First-principles data

[HSEsol] YSc₂Ga₂N₅ [R3m, no. 160], constrained to the YSc₂In₂N₅ lattice: computed minimum direct energy gap = 2.605 eV